We ran r2SCAN on the strontium silver lead germanide SrAg<sub>2</sub>PbGe (C2) and found that its lattice constant a is 6.332 Å, its lattice constant b is 12.20 Å, its lattice constant c is 4.342 Å, its density is 7.931 g/cm³, its mean distance to the nearest neighbour is 2.821 Å and its mean distance from Pb to its 8 nearest neighbours is 3.021 Å.
When the cesium titanium selenide Cs<sub>2</sub>TiSe<sub>3</sub> (Cmcm) (-1% biaxial strain in the (010) plane) is calculated with HSE06, the lattice constant a is 12.99 Å, the lattice constant b is 9.534 Å, the lattice constant c is 6.801 Å, the density is 4.340 g/cm³, the mean distance to the nearest neighbour is 2.832 Å and the shortest distance from Se to its first shell of neighbours is 2.349 Å.
When AgCuZnGeTe<sub>4</sub> (I-4) (+1.5% biaxial strain in the (001) plane) is calculated with r2SCAN, the lattice constant a is 6.222 Å, the lattice constant c is 12.06 Å, the density is 5.833 g/cm³, the mean distance to the nearest neighbour is 2.614 Å, the shortest distance from Te to its first shell of neighbours is 2.559 Å and the longest distance from Te to its first shell of neighbours is 2.752 Å.
We ran r2SCAN on Ba3Sr4O7 (Immm) and found that its lattice constant a is 3.763 Å, its lattice constant b is 5.337 Å, its lattice constant c is 26.47 Å, its density is 5.465 g/cm³ and its mean distance to the nearest neighbour is 2.609 Å.
We ran r2SCAN on the potassium cadmium tin sulfide K<sub>2</sub>CdSnS<sub>4</sub> (I-42m) (at 4.5 GPa) and found that its lattice constant a is 7.424 Å, its lattice constant c is 6.584 Å, its density is 4.005 g/cm³, its mean distance to the nearest neighbour is 2.604 Å, its shortest distance from Sn to its first shell of neighbours is 2.401 Å and its longest distance from Sn to its first shell of neighbours is 2.401 Å. When K2CdSnS4 (monoclinic) at ambient pressure is measured, the density is 3.209 g/cm³ (X-ray density).
We ran PBEsol on the iridium germanide IrGe (P2<sub>1</sub>3) and found that its lattice constant a is 4.865 Å, its density is 15.28 g/cm³ and its mean distance to the nearest neighbour is 2.553 Å.
When the Ta-Sn-Pb compound Ta<sub>9</sub>Sn<sub>2</sub>Pb (C2/m) (-2.4% biaxial strain in the (100) plane) is calculated with PBEsol, the lattice constant a is 10.01 Å, the lattice constant b is 6.052 Å, the lattice constant c is 7.232 Å, the density is 15.80 g/cm³, the mean distance to the nearest neighbour is 2.867 Å and the shortest distance from Pb to its first shell of neighbours is 2.924 Å.
We ran PBEsol on the Au-Ag-In-Sn compound Au<sub>2</sub>Ag<sub>8</sub>InSn (Cm) (remark: doubtful: the k-mesh, or the interpolation on it, may be too coarse) and found that its lattice constant a is 6.076 Å, its lattice constant b is 9.441 Å and its lattice constant c is 7.523 Å.